{"formula": "YTlGeBr6", "sg": "No. 149", "xc": "r2SCAN", "formation enthalpy [eV/atom]": -1.50}